According to PBEsol ΔSCF on r2SCAN+rVV10 geometries, a surface Ga atom (bonded to 3 N, and to Cl of the adsorbate; 0.1 Å below the adsorbate-free surface's top heavy atom; one of 2 alike) beside reacted Si2Cl6 (split into Cl4Si2 (on Ga and N) and 2 × Cl (on Ga)) on GaN(10-10) (clean surface) (adsorbed at a surface density of 1.01 × 10¹⁴ per cm²) (remark: its lab check passed, but had no case like this; other products may be lower) has a Ga 2p3/2 binding energy shift relative to the substrate peak of 1.13 eV. According to r2SCAN ΔSCF on r2SCAN+rVV10 geometries, a surface Ga atom (bonded to 3 O, and to S of the adsorbate; level with the adsorbate-free surface's top heavy atom; one of 2 alike) beside reacted H2S (split into SH (on Ga) and H (on O)) on β-Ga2O3 (010) surface without adsorbates (adsorbed at a surface density of 0.73 × 10¹⁴ per cm²) (remark: its lab check passed, but had no case like this; the surface is metastable, as it has a lower form; other products may be lower) has a Ga 2p3/2 binding energy shift relative to the substrate peak of -0.06 eV, an initial-state contribution to the substrate-referenced gallium 2p3/2 binding-energy shift of 0.11 eV and a Ga 2p3/2 core-level shift from the substrate line (final-state part only) of -0.17 eV. At the HSE06 ΔSCF on r2SCAN+rVV10 geometries level, a surface Ga atom (bonded to 3 As, and to O of the adsorbate; 0.5 Å below the adsorbate-free surface's top heavy atom) beside reacted H2O2 (split into H2O (on Ga) and O (on As and Ga)) on GaAs(110) (clean surface) (adsorbed at a surface density of 0.74 × 10¹⁴ per cm²) (remark: its lab check passed, but had no case like this; other products may be lower) shows a Ga 2p3/2 binding energy shift relative to the substrate peak of 0.10 eV.